DFT results

amorphous SiO2 with 4.1 OH/nm², reaction O-H* + MoF6 → O-MoF5* + HF at a full inhibitor layer of (dimethylamino)trimethylsilane (bound by SiMe3(NMe2) + H* → SiC3H9* + C2H7N; 2.8 per nm²), 1.45 nm² supercell / rev-vdW-DF2//r²SCAN+rVV10 (remark: not checked against measurements; one patch of a glass that a learned potential made; the slab has a lower form) / ETS relative to the separated reactants: 1.71 eV / activation energy from the adsorbed state: 1.98 eV / ΔE, separated reactants → adsorbed products: 0.65 eV / reaction energy from the separated reactants to the separated products: 0.96 eV